TASK run on Ge monovacancy near the interface between GeO2 and Ge(001), site with 4 bonded Ge neighbours, 7.9 Å into Ge from interface 1 (remark: one site in one model; one charge is only metastable; not converged with the cell's size; the same calculation in HSE06 missed its lab check) finished: transition level above valence band of Ge (+1/0) = -0.43 eV, transition level above valence band of Ge (0/-1) = -0.02 eV